* bare C54-TiSi2(001), surface Si atom (bonded to 2 Si and 4 Ti, and to P of the adsorbate; 0.1 Å below the adsorbate-free surface's top heavy atom; one of 2 alike) beside reacted PCl3 (split into P (on Si and Ti) and 3 × Cl (on Ti)), coverage 0.64 per nm²: r2SCAN+rVV10 (remark: the thin slab distorts; the surface is metastable, as it has a lower form; other products may be lower) d_min(Si–Si) 2.46 Å, maximum Si–Si bond length 2.49 Å, shortest Si–Ti bond 2.55 Å, longest Si–Ti bond length 2.93 Å, Si–P bond length to the adsorbate 2.22 Å
* Si(100)-(2×1):H with H–Si–Si–H dimers, surface Si atom (bonded to 4 Si, and to Co of the adsorbate; 1.3 Å below the adsorbate-free surface's top heavy atom) beside the adsorbed product of the step Si-H* + CoCp(CO)2 → Si-Co(CO)2* + CpH, surface coverage 0.85 nm⁻²: r2SCAN+rVV10 (remark: the product may have lower forms) d_min(Si–Si) 2.35 Å, maximum Si–Si bond length 2.36 Å, Si–Co bond length to the adsorbate 2.38 Å